## Li3LaSbAs (space group #10)
r2SCAN meta-GGA results
net moment: 0.00 μB per atom

## Cs2BiReO6 (space group #225)
r2SCAN meta-GGA results
net moment: 0.00 μB per atom

## ThPCl (space group P4/nmm)
r2SCAN meta-GGA results
net moment: 0.00 μB per atom

## AlIBr2 (space group Cm)
rev-vdW-DF2 results
net moment: 0.00 μB per atom

## K2NbOBr4 (space group P4mm)
r2SCAN+rVV10 results
net moment: 0.00 μB per atom

## K2PdPt (space group P-4m2)
optB86b-vdW results
net moment: 0.00 μB per atom

## Zr4RuAs (space group I422)
r2SCAN+rVV10 results
net moment: 0.00 μB per atom

## InAsTe2 (space group #166)
r2SCAN+rVV10 results
net moment: 0.00 μB per atom